Relaxed structures from a DFT study of these cases:
- C on O's site with added H near the interface of amorphous Al2O3 on bixbyite In2O3(001)
- C on O's site near the interface of amorphous Al2O3 on bixbyite In2O3(001)

They can include metastable forms and reference structures, such as a clean host or a free molecule. Learned potentials proposed many of the starting structures, and made any amorphous part.

A periodic cell (Al44CHIn48O137, net moment 1 μB), relaxed in r2SCAN:
231
Lattice="10.1571 0 0 0 10.1571 0 0 0 26.5713" pbc="T T T"
O 6.552 3.998 0.125
O 1.975 4.503 0.196
O 3.882 9.408 0.316
In 2.666 7.702 0.9
In 0.105 4.949 0.987
In 7.886 2.66 1.11
In 7.601 7.705 1.113
In 0.219 9.771 1.053
In 5.278 0.529 1.237
In 2.729 2.784 1.203
In 5.313 5.373 1.191
O 9.307 1.195 2.048
O 1.2 6.39 2.115
O 6.316 9.063 2.098
O 4.213 3.999 2.287
O 4.004 6.75 2.285
O 8.788 4.12 2.428
O 9.079 8.605 2.443
O 1.731 9.097 2.382
O 3.672 1.294 2.537
O 6.781 6.289 2.472
O 6.51 1.702 2.612
O 1.424 3.594 2.672
In 7.83 0.077 3.29
In 2.671 5.216 3.302
In 9.98 2.639 3.596
In 0.497 7.711 3.631
In 5.518 7.738 3.613
In 4.933 2.612 3.777
In 2.681 0.058 3.954
In 7.852 5.224 3.986
O 1.306 1.588 4.713
O 8.757 1.234 4.816
O 6.48 3.68 4.765
O 9.136 6.783 4.801
O 4.015 8.655 4.764
O 6.79 9.18 4.829
O 1.758 6.289 4.873
O 3.694 4.077 5.039
O 9.263 4.007 5.201
O 6.373 6.465 5.162
O 1.263 9.032 5.203
O 4.054 1.296 5.287
In 2.494 2.641 6.07
In 7.836 2.677 6.14
In 5.33 4.962 6.131
In 0.118 0.42 6.169
In 0.18 5.556 6.236
In 2.685 7.686 6.233
In 7.775 7.779 6.183
In 5.231 9.944 6.196
O 6.428 1.339 7.106
O 1.277 3.991 7.196
O 4.141 6.281 7.247
O 9.186 9.089 7.183
O 1.621 1.223 7.513
O 6.886 4.23 7.456
O 3.623 9.146 7.543
O 9.089 1.724 7.628
O 8.763 6.374 7.551
O 6.398 8.728 7.607
H 3.782 2.458 7.686
O 1.387 6.734 7.691
In 7.756 0.136 8.385
In 2.758 5.086 8.55
C 3.88 3.046 8.617
In 5.953 2.801 8.728
In 0.447 2.705 8.765
In 4.845 7.797 8.755
In 9.985 7.768 8.759
In 2.568 0.148 9.044
In 7.796 5.333 9.112
O 3.643 2.014 9.687
O 9.069 3.68 9.864
O 6.4 6.878 9.86
O 1.307 8.764 9.908
O 8.707 9.23 9.942
O 6.75 1.281 9.963
O 3.624 6.456 9.998
O 1.565 4.178 10.079
O 4.043 9.317 10.304
O 1.159 1.372 10.356
O 6.472 4.153 10.376
O 9.178 6.492 10.364
In 5.186 0.577 11.348
In 7.814 2.755 11.334
In 5.242 5.643 11.297
In 7.703 7.838 11.303
In 2.675 7.881 11.322
In 0.072 10.016 11.319
In 2.54 2.733 11.399
In 0.084 4.948 11.36
O 4.093 4.074 12.158
O 6.258 9.177 12.256
O 9.162 1.412 12.427
O 1.218 6.486 12.375
O 6.396 1.864 12.624
O 6.787 6.411 12.644
O 8.749 4.165 12.704
O 4.015 6.933 12.705
O 9.067 8.804 12.678
O 1.657 9.247 12.673
O 3.605 1.356 12.784
O 1.337 3.706 12.858
In 2.721 5.332 13.407
In 7.653 0.175 13.456
In 4.91 2.817 13.828
In 0.388 7.786 13.829
In 9.966 2.778 13.991
In 5.496 7.79 13.954
In 7.865 5.369 14.2
In 2.533 0.124 14.282
O 3.875 4.35 14.834
O 8.92 7.028 14.928
O 6.954 9.011 14.905
O 4.137 9.124 15.003
O 1.062 1.466 15.126
O 6.713 3.627 15.079
O 8.67 1.171 15.227
O 5.79 1.315 15.168
O 6.095 6.206 15.299
O 2.122 6.339 15.267
O 9.337 4.211 15.419
O 1.101 8.962 15.458
Al 7.241 2.059 15.791
Al 7.982 8.128 15.96
Al 4.761 0.234 16.068
Al 10.131 0.221 16.125
O 3.34 1.251 16.309
Al 5.992 4.766 16.257
Al 3.087 5.004 16.308
O 1.633 3.945 16.466
Al 1.718 7.381 16.681
Al 1.901 2.155 16.783
Al 0.079 4.826 16.789
O 9.119 9.103 16.939
O 4.623 4.112 17.165
O 0.181 6.554 17.268
O 7.451 4.909 17.386
O 7.034 7.661 17.362
O 5.631 10.008 17.52
O 0.601 1.135 17.566
O 7.311 2.126 17.553
O 3.033 6.27 17.61
O 1.437 8.597 18.006
Al 9.84 8.142 18.35
Al 8.008 3.527 18.427
O 9.78 4.001 18.398
Al 7.45 6.338 18.397
O 2.408 2.83 18.539
Al 5.854 8.453 18.477
Al 4.134 3.238 18.607
Al 6.521 0.888 18.708
O 4.177 8.239 18.956
O 5.93 6.513 19.236
Al 0.72 0.723 19.299
Al 3.792 6.429 19.31
Al 2.57 8.772 19.321
O 4.992 1.835 19.384
O 8.765 6.979 19.43
Al 1.082 3.601 19.493
O 6.814 9.443 19.57
O 9.724 9.526 19.635
O 6.892 3.936 19.707
O 4.193 4.593 19.718
O 2.417 0.297 19.792
O 7.695 1.47 20.023
O 2.181 7.262 20.124
O 0.262 2.188 20.22
O 1.81 4.728 20.643
Al 5.892 5.294 20.608
Al 8.205 9.876 20.662
Al 3.931 1.015 20.777
Al 6.49 2.578 20.915
O 4.373 6.358 21.201
Al 8.498 6.833 21.24
O 3.09 2.435 21.53
Al 3.619 4.225 21.501
Al 1.551 6.318 21.461
O 5.551 1.216 21.731
Al 9.31 2.292 21.655
O 7.251 5.726 21.684
O 5.435 3.934 21.783
O 7.844 8.412 21.788
O 3.731 9.486 21.766
O 9.138 0.553 22.038
O 9.993 6.173 21.952
O 7.782 2.995 22.08
Al 3.998 7.73 22.226
O 0.218 3.395 22.59
O 2.355 7.305 22.755
O 1.469 0.932 22.932
Al 1.901 2.803 22.925
Al 6.901 4.227 23.079
O 2.805 4.468 23.078
Al 2.92 10.142 23.187
Al 6.918 8.308 23.347
Al 10.147 0.045 23.396
Al 9.94 4.98 23.37
Al 5.713 1.178 23.479
O 5.204 7.763 23.527
O 0.104 8.532 23.913
O 6.886 10.023 23.983
O 4.089 0.906 24.115
O 8.408 4.688 24.119
O 6.095 5.394 24.138
O 6.155 2.726 24.152
O 7.942 7.37 24.402
O 0.878 5.827 24.496
Al 1.743 7.633 24.486
O 2.503 9.287 24.613
O 1.716 2.987 24.694
O 9.487 1.009 24.784
Al 4.848 6.36 24.909
Al 2.425 4.766 25.028
Al 7.48 5.791 25.233
O 3.142 6.766 25.346
Al 7.916 0.329 25.378
Al 9.442 7.755 25.367
Al 0.472 2.167 25.609
Al 5.327 3.215 25.625
O 4.217 4.593 25.556
Al 3.217 0.414 25.741
O 6.056 6.729 26.272
O 0.881 8.016 26.279
O 8.607 9.119 26.292
O 4.233 1.956 26.433
O 6.921 1.167 26.494
O 9.594 3.183 26.537
O 8.805 6.315 26.49
O 1.591 1.074 26.555

A periodic cell (Al44CHIn48O137, charge +2, net moment 1 μB), relaxed in r2SCAN:
231
Lattice="10.1571 0 0 0 10.1571 0 0 0 26.5713" pbc="T T T"
O 6.575 3.995 0.146
O 1.998 4.541 0.212
O 3.892 9.417 0.33
In 2.676 7.714 0.89
In 0.111 4.962 0.966
In 0.232 9.783 1.034
In 7.914 2.664 1.122
In 7.598 7.713 1.091
In 5.293 0.542 1.231
In 2.743 2.796 1.169
In 5.295 5.372 1.153
O 9.345 1.202 2.082
O 1.199 6.391 2.127
O 6.325 9.072 2.099
O 4.218 4.013 2.293
O 3.998 6.753 2.288
O 9.074 8.613 2.44
O 1.733 9.12 2.396
O 3.678 1.312 2.539
O 8.82 4.115 2.454
O 6.77 6.293 2.465
O 6.522 1.705 2.633
O 1.446 3.58 2.663
In 7.846 0.085 3.27
In 2.662 5.207 3.284
In 10.04 2.643 3.622
In 0.491 7.731 3.598
In 5.511 7.74 3.569
In 4.927 2.623 3.76
In 2.657 0.13 3.95
In 7.834 5.22 3.955
O 4.015 8.671 4.736
O 8.779 1.24 4.819
O 6.475 3.692 4.767
O 9.124 6.783 4.782
O 6.805 9.178 4.819
O 1.38 1.691 4.854
O 1.753 6.295 4.87
O 3.687 4.068 5.046
O 9.248 4.01 5.223
O 6.334 6.476 5.167
O 1.247 9.073 5.18
O 4.106 1.281 5.291
In 7.822 2.675 6.103
In 5.275 4.977 6.1
In 2.675 7.734 6.148
In 7.768 7.773 6.148
In 0.128 0.461 6.165
In 0.153 5.561 6.181
In 5.241 9.905 6.152
In 2.709 2.614 6.305
O 6.429 1.306 7.081
O 9.159 9.112 7.161
O 1.317 4.073 7.267
O 4.042 6.248 7.272
O 6.765 4.196 7.463
O 8.713 6.35 7.539
O 3.614 9.119 7.526
O 1.582 1.208 7.577
O 9.052 1.753 7.646
O 1.261 6.905 7.595
O 6.385 8.706 7.598
In 7.749 0.112 8.372
C 3.796 2.932 8.48
In 2.435 5.446 8.549
In 5.958 2.671 8.658
In 4.841 7.789 8.745
In 0.435 2.704 8.77
In 9.873 7.8 8.762
In 2.523 0.058 9.027
H 3.869 3.936 8.965
In 7.745 5.295 9.091
O 3.622 2.021 9.487
O 9.049 3.668 9.871
O 6.367 6.839 9.862
O 1.267 8.72 9.916
O 8.676 9.223 9.95
O 6.686 1.211 9.953
O 1.598 4.186 10.041
O 3.575 6.495 9.992
O 6.37 4.065 10.278
O 9.148 6.452 10.336
O 4.023 9.327 10.296
O 1.215 1.36 10.362
In 7.772 2.733 11.326
In 5.222 5.616 11.298
In 7.702 7.79 11.328
In 0.075 10.006 11.338
In 5.19 0.497 11.421
In 2.544 2.71 11.411
In 0.063 4.922 11.367
In 2.663 7.893 11.367
O 4.075 4.043 12.118
O 6.267 9.114 12.273
O 9.141 1.389 12.39
O 1.202 6.472 12.357
O 6.385 1.832 12.618
O 6.775 6.35 12.626
O 8.711 4.135 12.682
O 4.015 6.898 12.69
O 9.077 8.772 12.667
O 1.658 9.248 12.676
O 3.607 1.333 12.751
O 1.298 3.691 12.809
In 2.692 5.312 13.405
In 7.664 0.138 13.475
In 4.908 2.786 13.854
In 0.393 7.757 13.857
In 9.947 2.755 13.989
In 5.486 7.741 13.986
In 7.854 5.336 14.212
In 2.523 0.112 14.315
O 3.813 4.286 14.798
O 8.904 7.007 14.908
O 6.956 8.97 14.903
O 4.141 9.099 14.979
O 5.795 1.272 15.147
O 1.049 1.466 15.109
O 6.702 3.597 15.081
O 8.665 1.155 15.204
O 2.124 6.34 15.244
O 6.069 6.149 15.288
O 9.337 4.202 15.394
O 1.09 8.97 15.44
Al 7.234 2.03 15.795
Al 7.997 8.11 15.971
Al 4.767 0.198 16.066
Al 10.136 0.209 16.13
O 3.331 1.221 16.256
Al 6.027 4.738 16.297
Al 3.091 4.967 16.301
O 1.623 3.929 16.446
Al 1.728 7.33 16.706
Al 1.907 2.148 16.783
Al 0.066 4.8 16.791
O 9.124 9.094 16.936
O 4.621 4.084 17.14
O 0.174 6.532 17.25
O 7.482 4.881 17.392
O 7.047 7.623 17.354
O 7.306 2.109 17.545
O 5.638 9.979 17.512
O 0.613 1.125 17.561
O 3.027 6.234 17.599
O 1.447 8.576 17.991
O 9.793 3.977 18.397
Al 7.483 6.315 18.408
Al 9.849 8.142 18.358
O 2.42 2.829 18.522
Al 8.025 3.483 18.453
Al 5.872 8.419 18.487
Al 4.147 3.232 18.612
Al 6.516 0.87 18.708
O 4.182 8.212 18.934
O 5.963 6.513 19.243
Al 0.733 0.725 19.305
Al 3.781 6.415 19.315
Al 2.584 8.768 19.309
O 4.992 1.82 19.37
O 8.791 6.974 19.433
Al 1.102 3.598 19.5
O 6.828 9.433 19.566
O 9.738 9.527 19.63
O 6.9 3.938 19.707
O 4.209 4.592 19.711
O 2.43 0.292 19.781
O 7.704 1.476 20.001
O 2.186 7.258 20.111
O 0.281 2.189 20.228
O 1.832 4.728 20.649
Al 5.907 5.299 20.612
Al 8.219 9.881 20.659
Al 3.946 1.015 20.777
Al 6.515 2.58 20.92
O 4.381 6.354 21.198
Al 8.514 6.835 21.246
O 3.107 2.438 21.535
Al 3.64 4.228 21.51
Al 1.56 6.323 21.455
O 5.571 1.218 21.726
Al 9.345 2.3 21.675
O 7.266 5.729 21.694
O 5.454 3.936 21.786
O 7.862 8.418 21.789
O 3.747 9.488 21.765
O 9.154 0.557 22.037
O 10.009 6.174 21.958
O 7.81 3 22.077
Al 4.015 7.731 22.22
O 0.249 3.401 22.61
O 2.371 7.305 22.748
Al 1.933 2.807 22.945
O 1.486 0.939 22.95
Al 6.924 4.234 23.075
O 2.843 4.467 23.101
Al 2.937 10.143 23.187
Al 6.937 8.314 23.345
Al 0.004 0.047 23.395
Al 9.962 4.987 23.375
Al 5.727 1.182 23.475
O 5.222 7.759 23.525
O 0.127 8.536 23.921
O 6.896 10.026 23.991
O 4.103 0.913 24.117
O 8.43 4.691 24.124
O 6.181 2.724 24.157
O 6.109 5.384 24.154
O 7.958 7.377 24.407
O 0.894 5.841 24.509
Al 1.762 7.635 24.472
O 2.528 9.282 24.616
O 1.744 3 24.719
O 9.501 1.011 24.788
Al 4.872 6.386 24.897
Al 2.452 4.784 25.036
Al 7.502 5.794 25.228
O 3.161 6.769 25.345
Al 7.929 0.335 25.378
Al 9.463 7.759 25.365
Al 0.486 2.17 25.602
Al 5.358 3.223 25.625
O 4.245 4.606 25.605
Al 3.235 0.413 25.735
O 6.073 6.747 26.275
O 0.894 8.03 26.298
O 8.625 9.123 26.297
O 4.259 1.96 26.437
O 6.955 1.163 26.523
O 8.819 6.319 26.497
O 1.607 1.08 26.559
O 9.619 3.18 26.553

A periodic cell (Al44CHIn48O137, net moment 1 μB), relaxed in r2SCAN:
231
Lattice="10.1571 0 0 0 10.1571 0 0 0 26.5713" pbc="T T T"
O 6.58 4.004 0.129
O 1.993 4.519 0.19
O 3.898 9.412 0.32
In 2.675 7.715 0.918
In 0.128 4.946 1.001
In 0.24 9.788 1.049
In 7.918 2.666 1.132
In 7.616 7.712 1.104
In 5.292 0.54 1.243
In 2.754 2.799 1.183
In 5.32 5.377 1.181
O 9.353 1.21 2.069
O 1.223 6.396 2.123
O 6.335 9.072 2.087
O 4.227 4.008 2.285
O 4.015 6.75 2.287
O 8.822 4.118 2.444
O 9.091 8.616 2.43
O 1.746 9.13 2.391
O 3.675 1.315 2.531
O 6.79 6.296 2.461
O 6.522 1.706 2.62
O 1.438 3.603 2.644
In 7.854 0.091 3.281
In 2.685 5.199 3.331
In 0.506 7.731 3.614
In 5.521 7.748 3.589
In 10.065 2.647 3.651
In 4.927 2.624 3.785
In 2.664 0.148 3.981
In 7.845 5.221 3.969
O 4.016 8.676 4.732
O 8.799 1.246 4.804
O 6.487 3.691 4.751
O 9.129 6.791 4.776
O 6.811 9.174 4.805
O 1.411 1.715 4.882
O 1.755 6.306 4.872
O 3.697 4.064 5.052
O 9.258 4.019 5.197
O 6.346 6.473 5.159
O 1.251 9.079 5.171
O 4.117 1.277 5.284
In 7.84 2.685 6.11
In 5.298 4.972 6.12
In 0.136 0.466 6.174
In 0.152 5.566 6.199
In 2.683 7.742 6.169
In 7.773 7.777 6.161
In 5.252 9.914 6.169
In 2.763 2.601 6.43
O 6.474 1.294 7.044
O 9.167 9.114 7.159
O 1.266 4.078 7.267
O 4.054 6.25 7.267
O 6.843 4.216 7.439
O 8.73 6.369 7.543
O 3.623 9.135 7.529
O 1.548 1.164 7.598
O 9.064 1.763 7.633
O 1.285 6.905 7.609
O 6.391 8.702 7.598
In 7.759 0.132 8.363
C 3.85 2.849 8.48
In 2.455 5.397 8.534
In 5.93 2.706 8.631
In 4.835 7.786 8.747
In 0.436 2.7 8.774
In 9.892 7.808 8.765
H 3.798 3.847 8.955
In 2.531 0.076 9.058
In 7.763 5.302 9.093
O 3.616 1.897 9.608
O 6.728 1.249 9.936
O 9.065 3.681 9.88
O 6.369 6.849 9.86
O 1.265 8.726 9.938
O 8.67 9.228 9.949
O 3.577 6.461 9.996
O 1.596 4.191 10.059
O 6.411 4.099 10.307
O 4.026 9.269 10.31
O 1.133 1.372 10.389
O 9.15 6.471 10.352
In 5.172 0.545 11.329
In 7.775 2.74 11.309
In 5.222 5.607 11.282
In 7.679 7.811 11.309
In 0.048 10.008 11.337
In 2.544 2.697 11.372
In 0.066 4.925 11.359
In 2.658 7.875 11.357
O 4.075 4.04 12.134
O 6.236 9.149 12.256
O 9.12 1.395 12.423
O 1.195 6.464 12.38
O 6.37 1.843 12.604
O 6.765 6.375 12.637
O 8.719 4.141 12.693
O 4.003 6.892 12.702
O 9.046 8.782 12.679
O 1.637 9.235 12.688
O 3.595 1.328 12.771
O 1.315 3.677 12.822
In 2.696 5.296 13.398
In 7.624 0.157 13.456
In 4.897 2.788 13.822
In 0.37 7.77 13.835
In 9.949 2.755 13.974
In 5.479 7.758 13.956
In 7.853 5.347 14.196
In 2.526 0.111 14.288
O 3.844 4.307 14.817
O 8.905 7.007 14.928
O 6.94 8.984 14.903
O 4.128 9.1 15.002
O 1.053 1.456 15.121
O 6.707 3.604 15.079
O 8.663 1.149 15.225
O 5.792 1.287 15.155
O 6.077 6.177 15.296
O 2.126 6.322 15.261
O 9.338 4.197 15.405
O 1.094 8.947 15.457
Al 7.236 2.038 15.789
Al 7.978 8.116 15.96
Al 4.761 0.21 16.063
Al 10.127 0.209 16.123
O 3.337 1.232 16.294
Al 6.003 4.744 16.266
Al 3.087 4.987 16.298
O 1.631 3.931 16.463
Al 1.721 7.362 16.679
Al 1.9 2.142 16.775
Al 0.076 4.811 16.78
O 9.115 9.09 16.938
O 4.622 4.094 17.154
O 0.181 6.54 17.261
O 7.46 4.893 17.386
O 7.034 7.642 17.358
O 7.306 2.114 17.549
O 5.633 9.992 17.516
O 0.604 1.122 17.563
O 3.034 6.252 17.605
O 1.441 8.582 18.001
Al 9.844 8.133 18.347
Al 8.014 3.507 18.428
O 9.784 3.987 18.393
Al 7.461 6.324 18.396
O 2.412 2.818 18.533
Al 5.861 8.437 18.478
Al 4.137 3.227 18.604
Al 6.52 0.876 18.706
O 4.181 8.224 18.95
O 5.942 6.506 19.237
Al 0.727 0.716 19.298
Al 3.79 6.417 19.306
Al 2.576 8.763 19.316
O 4.993 1.823 19.377
O 8.774 6.972 19.427
Al 1.089 3.595 19.487
O 6.82 9.433 19.568
O 9.73 9.519 19.631
O 6.899 3.93 19.704
O 4.202 4.585 19.712
O 2.423 0.287 19.788
O 7.699 1.464 20.014
O 2.187 7.253 20.118
O 0.271 2.183 20.218
O 1.819 4.723 20.635
Al 5.902 5.29 20.606
Al 8.214 9.873 20.658
Al 3.941 1.009 20.776
Al 6.505 2.574 20.915
O 4.38 6.35 21.198
Al 8.51 6.829 21.239
O 3.103 2.432 21.529
Al 3.633 4.222 21.497
Al 1.564 6.312 21.46
O 5.565 1.213 21.728
Al 9.33 2.291 21.66
O 7.264 5.721 21.681
O 5.448 3.93 21.782
O 7.857 8.41 21.787
O 3.745 9.484 21.763
O 10.006 6.169 21.95
O 9.151 0.551 22.035
O 7.799 2.993 22.075
Al 4.012 7.726 22.223
O 0.235 3.395 22.591
O 2.367 7.307 22.749
O 1.484 0.932 22.934
Al 1.919 2.804 22.926
Al 6.919 4.227 23.077
O 2.82 4.473 23.072
Al 2.935 10.14 23.185
Al 6.936 8.309 23.35
Al 0.003 0.046 23.395
Al 9.957 4.981 23.371
Al 5.727 1.178 23.477
O 5.221 7.76 23.52
O 0.123 8.535 23.915
O 6.901 10.024 23.987
O 4.103 0.908 24.111
O 8.425 4.685 24.117
O 6.114 5.391 24.138
O 6.177 2.724 24.15
O 7.961 7.369 24.402
O 0.892 5.834 24.492
Al 1.762 7.633 24.484
O 2.527 9.282 24.611
O 1.735 2.996 24.694
O 9.502 1.016 24.779
Al 4.868 6.362 24.904
Al 2.447 4.781 25.026
Al 7.499 5.787 25.236
O 3.159 6.756 25.332
Al 7.933 0.338 25.381
Al 9.462 7.756 25.368
Al 0.489 2.175 25.605
Al 5.359 3.215 25.628
O 4.241 4.59 25.562
Al 3.236 0.413 25.738
O 6.072 6.734 26.267
O 0.903 8.021 26.28
O 8.628 9.125 26.287
O 4.259 1.956 26.429
O 1.611 1.079 26.543
O 6.949 1.177 26.505
O 9.613 3.187 26.538
O 8.824 6.317 26.491

A periodic cell (Al44CHIn48O137, charge +3), relaxed in r2SCAN:
231
Lattice="10.1571 0 0 0 10.1571 0 0 0 26.5713" pbc="T T T"
O 1.57 1.08 0.013
O 6.544 4.009 0.126
O 1.957 4.494 0.259
O 3.858 9.433 0.321
In 0.041 5.026 0.844
In 2.656 7.735 0.852
In 0.19 9.777 1.027
In 7.878 2.679 1.076
In 5.256 5.38 1.124
In 7.54 7.727 1.073
In 5.263 0.554 1.201
In 2.698 2.764 1.218
O 9.293 1.205 2.067
O 1.142 6.364 2.091
O 6.268 9.079 2.1
O 4.202 4.014 2.27
O 3.963 6.777 2.272
O 8.815 4.149 2.404
O 9.028 8.618 2.438
O 1.692 9.098 2.398
O 6.728 6.301 2.453
O 3.666 1.284 2.555
O 6.495 1.73 2.594
O 1.555 3.463 2.908
In 7.769 0.082 3.233
In 2.639 5.256 3.216
In 9.926 2.659 3.563
In 0.451 7.699 3.573
In 5.472 7.747 3.578
In 4.931 2.636 3.729
In 2.657 0.063 3.938
In 7.807 5.227 3.927
O 8.633 1.263 4.79
O 1.198 1.519 4.825
O 6.455 3.683 4.795
O 1.724 6.304 4.84
O 9.08 6.798 4.776
O 3.992 8.684 4.772
O 6.753 9.207 4.839
O 3.706 4.183 4.985
O 6.327 6.471 5.142
O 9.185 4.008 5.2
O 1.222 9.019 5.202
O 4.023 1.368 5.293
In 2.4 2.833 5.812
In 10.076 0.31 5.997
In 5.304 4.976 6.113
In 7.805 2.695 6.166
In 0.108 5.605 6.172
In 2.661 7.688 6.19
In 7.7 7.758 6.164
In 5.2 9.985 6.175
O 1.177 4.045 7.098
O 6.45 1.354 7.212
O 4.118 6.308 7.223
O 9.136 9.033 7.169
H 4.27 2.603 7.507
O 8.689 6.338 7.536
O 3.571 9.172 7.528
O 9.296 1.622 7.572
O 6.686 4.142 7.554
O 1.348 6.75 7.649
O 6.351 8.75 7.599
O 2.423 1.939 7.845
C 3.483 2.806 8.277
In 7.779 0.07 8.42
In 2.692 5.145 8.461
In 0.467 2.782 8.759
In 9.977 7.729 8.764
In 4.851 7.78 8.752
In 5.987 2.672 8.892
In 2.66 0.105 9.09
In 7.763 5.303 9.12
O 3.971 2.25 9.508
O 9.04 3.635 9.829
O 6.415 6.86 9.861
O 1.353 8.75 9.865
O 8.775 9.181 9.935
O 6.82 1.164 10.04
O 1.602 4.168 10.026
O 3.625 6.436 9.957
O 1.327 1.356 10.268
O 9.201 6.429 10.334
O 4.115 9.319 10.304
O 6.444 4.094 10.379
In 5.262 5.649 11.322
In 7.771 7.782 11.338
In 2.699 7.851 11.332
In 0.157 10.005 11.321
In 7.861 2.727 11.391
In 2.641 2.752 11.373
In 0.123 4.926 11.373
In 5.261 0.473 11.49
O 4.135 4.067 12.148
O 1.252 6.476 12.348
O 6.347 9.097 12.293
O 9.25 1.388 12.386
O 6.832 6.355 12.633
O 1.727 9.244 12.644
O 3.658 1.348 12.718
O 6.459 1.825 12.659
O 8.787 4.148 12.691
O 4.056 6.917 12.688
O 9.151 8.774 12.656
O 1.367 3.689 12.788
In 2.74 5.323 13.418
In 7.756 0.125 13.488
In 4.952 2.8 13.869
In 0.448 7.749 13.868
In 10.022 2.776 14.005
In 5.531 7.755 13.998
In 7.893 5.342 14.226
In 2.553 0.117 14.306
O 3.846 4.298 14.814
O 8.938 7.02 14.904
O 6.998 8.987 14.915
O 4.178 9.12 14.961
O 1.089 1.47 15.11
O 6.734 3.609 15.081
O 8.702 1.169 15.201
O 5.815 1.292 15.164
O 2.133 6.356 15.238
O 6.101 6.159 15.288
O 9.369 4.21 15.397
O 1.119 8.987 15.431
Al 7.265 2.037 15.796
Al 8.028 8.112 15.98
Al 0.007 0.213 16.134
Al 4.787 0.211 16.07
O 3.352 1.226 16.263
Al 6.047 4.747 16.299
Al 3.112 4.967 16.314
O 1.643 3.934 16.448
Al 1.745 7.33 16.718
Al 1.932 2.152 16.794
Al 0.085 4.803 16.805
O 9.152 9.099 16.94
O 4.643 4.096 17.149
O 0.189 6.536 17.258
O 7.501 4.886 17.395
O 7.067 7.629 17.359
O 7.33 2.111 17.548
O 5.65 9.981 17.516
O 0.63 1.133 17.563
O 3.039 6.241 17.601
O 1.46 8.582 17.992
O 9.806 3.98 18.405
Al 7.493 6.318 18.415
Al 9.863 8.145 18.367
O 2.434 2.837 18.53
Al 8.036 3.488 18.46
Al 5.882 8.423 18.488
Al 4.163 3.241 18.616
Al 6.529 0.875 18.706
O 4.191 8.217 18.943
O 5.967 6.517 19.244
Al 0.736 0.73 19.307
Al 3.79 6.422 19.318
Al 2.593 8.777 19.312
O 5.006 1.83 19.374
O 8.8 6.975 19.443
Al 1.111 3.597 19.508
O 6.837 9.439 19.565
O 9.746 9.53 19.636
O 6.903 3.942 19.709
O 4.208 4.6 19.715
O 2.437 0.302 19.779
O 7.711 1.482 20.008
O 2.188 7.268 20.119
O 0.284 2.191 20.235
Al 5.903 5.298 20.609
O 1.83 4.731 20.664
Al 8.221 9.882 20.657
Al 3.937 1.023 20.773
Al 6.504 2.579 20.915
O 4.377 6.355 21.203
Al 8.503 6.836 21.252
Al 1.543 6.328 21.449
O 3.096 2.442 21.537
Al 3.63 4.236 21.518
O 5.555 1.218 21.724
Al 9.326 2.3 21.669
O 7.253 5.732 21.702
O 5.444 3.937 21.785
O 7.849 8.42 21.787
O 3.727 9.486 21.766
O 9.141 0.558 22.039
O 9.998 6.176 21.972
O 7.792 2.998 22.087
Al 3.99 7.732 22.211
O 0.231 3.395 22.622
O 2.353 7.292 22.76
Al 1.919 2.804 22.943
O 1.47 0.941 22.95
Al 6.897 4.239 23.067
O 2.836 4.457 23.122
Al 2.918 10.14 23.185
Al 6.903 8.326 23.325
Al 10.148 0.046 23.389
Al 9.939 4.981 23.377
Al 5.7 1.19 23.469
O 5.187 7.768 23.527
O 0.102 8.53 23.914
O 6.868 10.033 23.979
O 4.079 0.911 24.121
O 8.399 4.705 24.124
O 6.062 5.384 24.148
O 6.147 2.73 24.158
O 7.917 7.393 24.396
O 0.87 5.812 24.543
Al 1.732 7.634 24.469
O 2.486 9.291 24.619
O 1.735 2.982 24.729
O 9.484 1 24.791
Al 4.834 6.409 24.882
Al 2.423 4.752 25.051
Al 7.456 5.811 25.202
Al 9.416 7.782 25.348
Al 7.899 0.34 25.358
O 3.127 6.789 25.373
Al 0.465 2.162 25.599
Al 5.315 3.236 25.614
O 4.205 4.623 25.627
Al 3.2 0.429 25.726
O 6.035 6.766 26.264
O 0.844 8.031 26.302
O 8.581 9.131 26.295
O 4.216 1.974 26.442
O 6.924 1.163 26.507
O 9.592 3.186 26.533
O 8.766 6.341 26.475
